DFT results

CoFe3Rh4 [No. 229]
functional: DFT-r2SCAN
heat of formation: -0.18 eV per atom